Relaxed structures from a DFT study of V (Im-3m); in tension along [100]

They can include metastable forms, forms that only their symmetry keeps from distorting, and reference structures, such as a clean host or a free molecule. Many lattices were held, and may come from another functional.

The crystal (V), relaxed in r2SCAN with its tensile strain held at 1% and its other strains free:
{"group": "I4/mmm", "cell": {"a": 2.972, "c": 3.012}, "sites": [["V", "2a", 0, 0, 0]]}

The crystal (V), relaxed in r2SCAN with its tensile strain held at 2.5% and its other strains free:
{"group": "I4/mmm", "cell": {"a": 2.957, "c": 3.057}, "sites": [["V", "2a", 0, 0, 0]]}

The crystal (V), relaxed in r2SCAN with its tensile strain held at 5% and its other strains free:
{"group": "I4/mmm", "cell": {"a": 2.934, "c": 3.132}, "sites": [["V", "2a", 0, 0, 0]]}

The crystal (V), relaxed in r2SCAN with its tensile strain held at 7.5% and its other strains free:
{"group": "I4/mmm", "cell": {"a": 2.911, "c": 3.206}, "sites": [["V", "2a", 0, 0, 0]]}

The crystal (V), relaxed in r2SCAN with its tensile strain held at 10% and its other strains free:
{"group": "I4/mmm", "cell": {"a": 2.89, "c": 3.281}, "sites": [["V", "2a", 0, 0, 0]]}

The crystal (V), relaxed in r2SCAN with its tensile strain held at 12.5% and its other strains free:
{"group": "I4/mmm", "cell": {"a": 2.869, "c": 3.355}, "sites": [["V", "2a", 0, 0, 0]]}

The crystal (V), relaxed in r2SCAN with its tensile strain held at 15% and its other strains free:
{"group": "I4/mmm", "cell": {"a": 2.849, "c": 3.43}, "sites": [["V", "2a", 0, 0, 0]]}

The crystal (V), relaxed in r2SCAN with its tensile strain held at 20% and its other strains free:
{"group": "I4/mmm", "cell": {"a": 2.801, "c": 3.579}, "sites": [["V", "2a", 0, 0, 0]]}

The crystal (V), relaxed in r2SCAN with its tensile strain held at 18.75% and its other strains free:
{"group": "I4/mmm", "cell": {"a": 2.814, "c": 3.542}, "sites": [["V", "2a", 0, 0, 0]]}

The crystal (V), relaxed in r2SCAN with its tensile strain held at 17.5% and its other strains free:
{"group": "I4/mmm", "cell": {"a": 2.826, "c": 3.504}, "sites": [["V", "2a", 0, 0, 0]]}

The crystal (V), relaxed in PBEsol with its tensile strain held at 1% and its other strains free:
{"group": "I4/mmm", "cell": {"a": 2.949, "c": 2.988}, "sites": [["V", "2a", 0, 0, 0]]}

The crystal (V), relaxed in PBEsol with its tensile strain held at 2.5% and its other strains free:
{"group": "I4/mmm", "cell": {"a": 2.935, "c": 3.033}, "sites": [["V", "2a", 0, 0, 0]]}

The crystal (V), relaxed in PBEsol with its tensile strain held at 5% and its other strains free:
{"group": "I4/mmm", "cell": {"a": 2.913, "c": 3.107}, "sites": [["V", "2a", 0, 0, 0]]}

The crystal (V), relaxed in PBEsol with its tensile strain held at 7.5% and its other strains free:
{"group": "I4/mmm", "cell": {"a": 2.891, "c": 3.181}, "sites": [["V", "2a", 0, 0, 0]]}

The crystal (V), relaxed in PBEsol with its tensile strain held at 10% and its other strains free:
{"group": "I4/mmm", "cell": {"a": 2.87, "c": 3.255}, "sites": [["V", "2a", 0, 0, 0]]}

The crystal (V), relaxed in PBEsol with its tensile strain held at 12.5% and its other strains free:
{"group": "I4/mmm", "cell": {"a": 2.851, "c": 3.329}, "sites": [["V", "2a", 0, 0, 0]]}

The crystal (V), relaxed in PBEsol with its tensile strain held at 15% and its other strains free:
{"group": "I4/mmm", "cell": {"a": 2.83, "c": 3.403}, "sites": [["V", "2a", 0, 0, 0]]}

The crystal (V), relaxed in PBEsol with its tensile strain held at 20% and its other strains free:
{"group": "I4/mmm", "cell": {"a": 2.783, "c": 3.55}, "sites": [["V", "2a", 0, 0, 0]]}

The crystal (V), relaxed in PBEsol with its tensile strain held at 17.5% and its other strains free:
{"group": "I4/mmm", "cell": {"a": 2.807, "c": 3.476}, "sites": [["V", "2a", 0, 0, 0]]}

The crystal (V), relaxed in RPBE with its tensile strain held at 1% and its other strains free:
{"group": "I4/mmm", "cell": {"a": 3.01, "c": 3.05}, "sites": [["V", "2a", 0, 0, 0]]}

The crystal (V), relaxed in RPBE with its tensile strain held at 2.5% and its other strains free:
{"group": "I4/mmm", "cell": {"a": 2.995, "c": 3.096}, "sites": [["V", "2a", 0, 0, 0]]}

The crystal (V), relaxed in RPBE with its tensile strain held at 5% and its other strains free:
{"group": "I4/mmm", "cell": {"a": 2.972, "c": 3.171}, "sites": [["V", "2a", 0, 0, 0]]}

The crystal (V), relaxed in RPBE with its tensile strain held at 7.5% and its other strains free:
{"group": "I4/mmm", "cell": {"a": 2.949, "c": 3.247}, "sites": [["V", "2a", 0, 0, 0]]}

The crystal (V), relaxed in RPBE with its tensile strain held at 10% and its other strains free:
{"group": "I4/mmm", "cell": {"a": 2.927, "c": 3.322}, "sites": [["V", "2a", 0, 0, 0]]}

The crystal (V), relaxed in RPBE with its tensile strain held at 12.5% and its other strains free:
{"group": "I4/mmm", "cell": {"a": 2.906, "c": 3.398}, "sites": [["V", "2a", 0, 0, 0]]}

The crystal (V), relaxed in RPBE with its tensile strain held at 15% and its other strains free:
{"group": "I4/mmm", "cell": {"a": 2.885, "c": 3.473}, "sites": [["V", "2a", 0, 0, 0]]}

The crystal (V), relaxed in RPBE with its tensile strain held at 20% and its other strains free:
{"group": "I4/mmm", "cell": {"a": 2.836, "c": 3.624}, "sites": [["V", "2a", 0, 0, 0]]}

The crystal (V), relaxed in RPBE with its tensile strain held at 18.75% and its other strains free:
{"group": "I4/mmm", "cell": {"a": 2.849, "c": 3.586}, "sites": [["V", "2a", 0, 0, 0]]}

The crystal (V), relaxed in RPBE with its tensile strain held at 17.5% and its other strains free:
{"group": "I4/mmm", "cell": {"a": 2.862, "c": 3.549}, "sites": [["V", "2a", 0, 0, 0]]}
